Computed values

Q: What does DFT-r2SCAN give for Pd8AuSb2 in C2/m?
A: The interband ε2 (0.5 eV) is 106, the interband ε2 (0.75 eV) is 50, the interband ε2 (1 eV) is 35, the interband ε2 (1.25 eV) is 28, the interband ε2 (1.5 eV) is 21 and the interband ε2 (2 eV) is 17.

Q: What does DFT-r2SCAN give for Hf2ZrSn in P4/mmm?
A: The interband ε2 (0.5 eV) is 69, the interband ε2 (0.75 eV) is 52, the interband ε2 (1 eV) is 45, the interband ε2 (1.25 eV) is 37, the interband ε2 (1.5 eV) is 30 and the interband ε2 (2 eV) is 12.

Q: What does DFT-r2SCAN give for CaIn2Sn2 in Cmcm?
A: The interband ε2 (3 eV) is 7.6 and the interband ε2 (5 eV) is 3.2.

Q: What does DFT-r2SCAN give for VNiRhIr in Pmmm?
A: The interband ε2 (3 eV) is 27 and the interband ε2 (5 eV) is 7.0.

Task: estimate the DFT-r2SCAN result for Ba3Zn2Ge2 in C2/m.
Answer: interband ε2 (3 eV) 12 and interband ε2 (5 eV) 5.8

Task: estimate the DFT-r2SCAN result for Rh3SnH in Pm-3m.
Answer: interband ε2 (0.5 eV) 22, interband ε2 (0.75 eV) 31, interband ε2 (1 eV) 34, interband ε2 (1.25 eV) 35, interband ε2 (1.5 eV) 28 and interband ε2 (2 eV) 39

Task: estimate the DFT-r2SCAN result for YMg5Ir in Cmcm.
Answer: interband ε2 (0.5 eV) 112, interband ε2 (0.75 eV) 78, interband ε2 (1 eV) 50, interband ε2 (1.25 eV) 37, interband ε2 (1.5 eV) 24 and interband ε2 (2 eV) 15

Q: What does DFT-r2SCAN give for Y3Ir8Zn in R3m?
A: The interband ε2 (3 eV) is 13 and the interband ε2 (5 eV) is 7.9.

Task: estimate the DFT-r2SCAN result for YHf2Rh2 in I4/mmm.
Answer: interband ε2 (3 eV) 14 and interband ε2 (5 eV) 10

Task: estimate the DFT-r2SCAN result for lacunar spinel GaTa4Se8.
Answer: interband ε2 (0.5 eV) 3.1, interband ε2 (0.75 eV) 0.49, interband ε2 (1 eV) 11, interband ε2 (1.25 eV) 3.1, interband ε2 (1.5 eV) 0.89 and interband ε2 (2 eV) 8.6

Q: What does DFT-r2SCAN give for Ag5ZnAl6 in Cmmm?
A: The interband ε2 (3 eV) is 11 and the interband ε2 (5 eV) is 2.6.

Task: estimate the r²SCAN+rVV10 result for Eu2CdAs2 in Cmc21.
Answer: interband ε2 (0.5 eV) 8.0, interband ε2 (0.75 eV) 8.5, interband ε2 (1 eV) 8.1, interband ε2 (1.25 eV) 6.0, interband ε2 (1.5 eV) 5.4 and interband ε2 (2 eV) 5.1

Task: estimate the DFT-r2SCAN result for Ti2Zn2Al7 in C2/m.
Answer: interband ε2 (0.5 eV) 47, interband ε2 (0.75 eV) 45, interband ε2 (1 eV) 37, interband ε2 (1.25 eV) 33, interband ε2 (1.5 eV) 37 and interband ε2 (2 eV) 25

Q: What does DFT-r2SCAN give for NbGe2 in I4/mmm?
A: The interband ε2 (3 eV) is 25 and the interband ε2 (5 eV) is 11.

Task: estimate the r²SCAN+rVV10 result for PtSbTe4 in P2/m.
Answer: interband ε2 (3 eV) 13 and interband ε2 (5 eV) 5.0

Q: What does DFT-r2SCAN give for TaNbMn in I4mm?
A: The interband ε2 (3 eV) is 24 and the interband ε2 (5 eV) is 16.